Simulation summary

An O atom (bonded to 1 In, 2 Ga and 1 Zn; 3.63 Å from the defect) at an O vacancy (charge 0; the missing O was bonded to 1 In, 1 Ga and 2 Zn; nearest metals Ga at 1.8 Å, In at 2.3 Å, Zn at 2.5 Å, Zn at 2.5 Å and Zn at 3.2 Å) in amorphous InGaZnO4 was studied in r2SCAN meta-GGA (remark: such values missed their lab check; a learned potential made the glass), where its ¹⁷O quadrupole coupling constant (C_Q) equals -1.21 MHz and its EFG tensor asymmetry equals 0.17.